Computed values

## NbB2 (P-3m1, No. 164), lead-for-niobium substitution, on 1 of 18 sublattice sites
OFR2 results
remark: doubtful: it includes the strain energy of another functional's geometry
energy of substitution: 8.00 eV